{"formula": "MgAl2O4 (100) [Fd-3m] covered by AgLaOS (001) [P4/nmm]", "xc": "r2SCAN+rVV10 with HSE06 band edges", "valence-band offset (film minus the substrate) [eV]": 2.32, "conduction-band offset (film minus the substrate) [eV]": -2.56}
{"formula": "ZrN contact on ZnSe (110)", "xc": "r2SCAN with HSE06 band edges", "remark": "this method failed a lab check: a barrier's change between two contacts on one III–V crystal; this method failed a lab check: a barrier's change between two nitrides or other such compounds on Si or Ge", "n-SBH [eV]": 0.274, "p-SBH [eV]": 2.02}
{"formula": "B6O (0001) [R-3m] with a ScNi2 (111) [Fd-3m] overlayer", "xc": "r2SCAN+rVV10", "d_min (film–substrate) [Å]": 2.02, "interfacial dipole energy [eV]": -0.326}
{"formula": "VB (010) [Cmcm] with a CrB (010) [Cmcm] overlayer, fit 3", "xc": "r2SCAN+rVV10", "interfacial work of separation [J/m2]": 8.07, "d_min (film–substrate) [Å]": 2.25, "Φ(film) − Φ(substrate) [eV]": 0.113}